First-principles data

| formula | case | functional | remark | result |
|---|---|---|---|---|
| Ti–N bond scission by H$_{3}$PO$_{4}$(aq) in the TiF$_{3}$-NHTi(OH)$_{3}$ cluster model of an oxidized Ti nitride surface | 3 additional explicit waters, etchant concentration 1 mol/L, via initial coordination of the entering group to the metal | ωB97M-V/SMD//B3LYP-D4 | this method missed its lab check; the change with temperature is unreliable; rough, as its top isn't a saddle; the metal has fewer neighbors than in many solids, so may react far more easily than its film; the metal may hold too few waters; ωB97M-V's barriers on metals are below measured ones; forms with a further bridge, which can be much lower, were left out | effective activation Gibbs energy at 80 °C (maximum rise above the lowest preceding minimum, reactants included) 33.9 kJ/mol; lg(k/s⁻¹) per bond from Eyring theory at 80 °C and c(etchant) = 1 mol/L 7.8; effective activation Gibbs energy at 160 °C (maximum rise above the lowest preceding minimum, reactants included) 31.8 kJ/mol; lg(k/s⁻¹) per bond from Eyring theory at 160 °C and c(etchant) = 1 mol/L 9.1 |
| reaction in which HF, acting with the H$_{3}$O⁺ cation, splits the Zr–O bond of ZrF$_{3}$–OSi(OH)$_{3}$ (a cluster model of zirconium silicate) in water | with 3 extra waters treated explicitly, 1 mol L⁻¹ preassembled etchant, metal first coordinates the incoming group | ωB97M-V/SMD//B3LYP-D4 | this method missed its lab check; the change with temperature is unreliable; the metal has fewer neighbors than in many solids, so may react far more easily than its film; the metal may hold too few waters; ωB97M-V's barriers on metals are below measured ones; forms with a further bridge, which can be much lower, were left out | effective activation Gibbs energy at 80 °C (maximum rise above the lowest preceding minimum, reactants included) 27.0 kJ/mol; decadic logarithm of the Eyring–Polanyi rate per bond in s⁻¹ at 80 °C with the pre-formed etchant complex at 1 mol dm⁻³ 8.9 |
| reaction of H$_{3}$PO$_{4}$ with Zr(OH)$_{3}$–OZr(OH)$_{3}$ (model compound for ZrO$_{2}$) that cleaves the Zr–O linkage in aqueous solution | 6 additional explicit waters, etchant concentration 1 mol/L, via initial coordination of the entering group to the metal | ωB97M-V/SMD//B3LYP-D4 | this method missed its lab check; the change with temperature is unreliable; the metal has fewer neighbors than in many solids, so may react far more easily than its film; the metal may hold too few waters; ωB97M-V's barriers on metals are below measured ones; forms with a further bridge, which can be much lower, were left out | free energy of activation ΔG$_{act}$ (80 °C, max. rise from reactants or any prior minimum, even off-path) 61.4 kJ/mol; lg(k/s⁻¹) per bond from Eyring theory at 80 °C and c(etchant) = 1 mol/L 3.8; free energy of activation ΔG$_{act}$ (160 °C, max. rise from reactants or any prior minimum, even off-path) 61.0 kJ/mol; lg(k/s⁻¹) per bond from Eyring theory at 160 °C and c(etchant) = 1 mol/L 5.6 |
| HF$_{2}$⁻-induced splitting of Sn(OH)F$_{2}$-OSn(OH)$_{3}$ (SnO$_{2}$ model cluster) at its Sn–O bond under aqueous conditions | 3 additional explicit waters, etchant concentration 1 mol/L, via initial coordination of the entering group to the metal | ωB97M-V/SMD//B3LYP-D4 | this method missed its lab check; the change with temperature is unreliable; the metal has fewer neighbors than in many solids, so may react far more easily than its film; the metal may hold too few waters; ωB97M-V's barriers on metals are below measured ones; forms with a further bridge, which can be much lower, were left out | effective activation Gibbs energy at 80 °C (maximum rise above the lowest preceding minimum, reactants included) 78.7 kJ/mol; lg(k/s⁻¹) per bond from Eyring theory at 80 °C and c(etchant) = 1 mol/L 1.2 |
| the aqueous cleavage of the Si-N bond of Si(NH2)2F-NHSiH3 (a cluster model of silicon nitride) by HCl | 3 further explicit waters, etchant at 1 mol/L, its parts already together, associative path | ωB97M-V/SMD//B3LYP-D4 | this method missed its lab check; the change with temperature is unreliable; probably overstates the barrier, as another protonated group would leave first; another of the molecules may react from a side branch more easily; ωB97M-V's Si-N barriers are far below those from measured etch rates | effective activation Gibbs energy at 80 °C (maximum rise above the lowest preceding minimum, reactants included) 74.0 kJ/mol; decadic logarithm of the Eyring–Polanyi rate per bond in s⁻¹ at 80 °C with the pre-formed etchant complex at 1 mol dm⁻³ 1.9 |
| aqueous cleavage of the Si-H bond of SiH2(CH3)-H (a cluster model of hydrogen-rich SiC or SiCO) by F⁻ | with 3 extra explicit water molecules and 1 M etchant, via an associative route | ωB97M-V/SMD//B3LYP-D4 | this method missed its lab check; the change with temperature is unreliable | effective activation Gibbs energy at 80 °C (maximum rise above the lowest preceding minimum, reactants included) 118.2 kJ/mol; lg(k/s⁻¹) per bond from Eyring theory at 80 °C and c(etchant) = 1 mol/L -4.6 |
| the aqueous cleavage of the Si-O bond of Si-OH at a corner of the cube Si8O12, whose other corners bear H (a cluster model of SiO2) by water | 3 further explicit waters, in pure water, associative path | ωB97M-V/SMD//B3LYP-D4 | this method missed its lab check; the change with temperature is unreliable | effective activation Gibbs energy at 80 °C (maximum rise above the lowest preceding minimum, reactants included) 108.4 kJ/mol; log10 of the Eyring rate constant per bond (s⁻¹) in pure water at 80 °C -3.2; effective activation Gibbs energy at 160 °C (maximum rise above the lowest preceding minimum, reactants included) 124.4 kJ/mol; log10 of the Eyring rate constant per bond (s⁻¹) in pure water at 160 °C -2.0 |
| the aqueous cleavage of the Si-O bond of Si(OH)2-O in the ring Si(OH)2O(SiH2O)4 (a cluster model of SiO2) by HF with HCl | 3 further explicit waters, etchant at 1 mol/L, its parts already together, associative path | ωB97M-V/SMD//B3LYP-D4 | this method missed its lab check; the change with temperature is unreliable | effective activation Gibbs energy at 80 °C (maximum rise above the lowest preceding minimum, reactants included) 67.3 kJ/mol; decadic logarithm of the Eyring–Polanyi rate per bond in s⁻¹ at 80 °C with the pre-formed etchant complex at 1 mol dm⁻³ 2.9 |